Computed values

Sc6Ir7Al16 in Fm-3m, (100) surface, ending in half a plane of Al over 4 Al and Sc and, on the other side, ending in half a plane of Al over Sc4Ir3 by r²SCAN -> average surface energy 1.91 J m⁻², azimuthally averaged mean surface stress (tensile > 0) 1.8 N/m
(01-15) SrNi4O8 surface in R-3m, O-terminated, with O and SrNi2 beneath and, on the other side, terminated by 2 O, with 2 Ni beneath by r²SCAN+U -> average surface energy 0.84 J m⁻², azimuthally averaged mean surface stress (tensile > 0) 1.6 N/m
(0 1 0) ScZr2Cu3Al3 surface in Amm2, Al-terminated, with Cu beneath and, on the other side, ScCuAl-terminated, with Al beneath by r²SCAN -> average surface energy 1.96 J m⁻², azimuthally averaged mean surface stress (tensile > 0) 1.4 N/m
Ag2HgGeSe4 in I-42m, (101) surface, ending in half a plane of Hg over Se by r²SCAN+rVV10 -> average surface energy 0.37 J m⁻², azimuthally averaged mean surface stress (tensile > 0) 0.0 N/m